{"compound": "Fe2Ni2N", "space_group": "P4/mmm", "method": "MACE-MPA-0 (machine-learned potential)", "c44 [GPa]": 83.82}
{"compound": "CNNbTa", "space_group": "P31m", "method": "PET-OMAD-S (machine-learned potential)", "c44 [GPa]": 144.0, "isotropic Poisson ratio (VRH)": 0.262, "v_L (polycrystal) [km/s]": 6.649, "speed of sound (shear waves, polycrystal) [km/s]": 3.779, "Debye temperature (elastic) [K]": 563.1}
{"compound": "Al3Ag", "space_group": "Pm-3m", "method": "GGA-PBE", "c44 [GPa]": 12.32, "isotropic Poisson ratio (VRH)": 0.383, "v_L (polycrystal) [km/s]": 4.847, "speed of sound (shear waves, polycrystal) [km/s]": 2.112, "Debye temperature (elastic) [K]": 276.6}
{"compound": "Ir", "method": "GGA-PBE", "c44 [GPa]": 256.8, "isotropic Poisson ratio (VRH)": 0.238, "v_L (polycrystal) [km/s]": 5.410, "speed of sound (shear waves, polycrystal) [km/s]": 3.172, "Debye temperature (elastic) [K]": 429.4, "lab value": "C44 = 256 GPa (single crystal, 300 K), Poisson's ratio = 0.26 (fcc, 293 K), longitudinal speed of sound = 5.38 km/s (298 K), transverse speed of sound = 3050 m/s (fcc), Debye temperature = 425 K (fcc, 0 K)"}
{"compound": "Ga4In3P7", "space_group": "R3m", "method": "GFN1-xTB (tight binding)", "c44 [GPa]": 29.11}
{"compound": "Ru3Ta", "space_group": "Pm-3m", "method": "GGA-PBE", "c44 [GPa]": 172.4, "isotropic Poisson ratio (VRH)": 0.298, "v_L (polycrystal) [km/s]": 5.774, "speed of sound (shear waves, polycrystal) [km/s]": 3.099, "Debye temperature (elastic) [K]": 419.7}
{"compound": "Rh", "method": "DFT-LDA", "c44 [GPa]": 222.9, "isotropic Poisson ratio (VRH)": 0.263, "v_L (polycrystal) [km/s]": 6.615, "speed of sound (shear waves, polycrystal) [km/s]": 3.752, "Debye temperature (elastic) [K]": 524.2, "lab value": "C44 = 184 GPa (single crystal), Poisson's ratio = 0.27, longitudinal speed of sound = 6 km/s, transverse speed of sound = 3.64 km/s, Debye temperature = 480 K (fcc)"}
{"compound": "ordered Ba0.5Sr0.5PbO3", "space_group": "P4/mmm", "method": "MACE-MPA-0 (machine-learned potential)", "c44 [GPa]": 38.50, "isotropic Poisson ratio (VRH)": 0.287, "v_L (polycrystal) [km/s]": 4.811, "speed of sound (shear waves, polycrystal) [km/s]": 2.629, "Debye temperature (elastic) [K]": 345.7}